bare Ru(0001), reaction Ru(tmm)(CO)3 → Ru(tmm)(CO)2* + CO* (Ru(tmm)(CO)3 = tricarbonyl(trimethylenemethane)ruthenium) at a full inhibitor layer of (dimethylamino)trimethylsilane (bound by SiMe3(NMe2) → SiC5H14N* + ½ H2; 1.9 per nm²), less one molecule per cell,, 1.57 nm² cell, gas at 10 Pa; transition-state theory on r²SCAN+rVV10 (remark: not checked against measurements; no saddle was found; the products lie above the transition state; with estimated vibrations); lg(rf / s⁻¹) per site, reverse reaction excluded, T = 250 °C: 4.2
non-crystalline In–Ga–Zn oxide with [In]:[Ga]:[Zn] = 2:1:1, Ga atom (bonded to 4 O; 3.89 Å from the defect) at an O vacancy holding one H (charge -1; as H on metal; the missing O was bonded to 1 In, 1 Ga and 1 Zn; nearest metals In at 2.2 Å, In at 2.6 Å, Ga at 3.3 Å, Zn at 3.6 Å and Ga at 3.8 Å); HSE06 on r²SCAN geometries (remark: such values missed their lab check; a learned potential made the glass; it may ionize in a larger cell; metals trap two of the electrons, and in HSE06 such forms are almost never as stable as charge +1; includes a lasting rearrangement of the glass); gallium-71 quadrupolar coupling C_Q: -20.3 MHz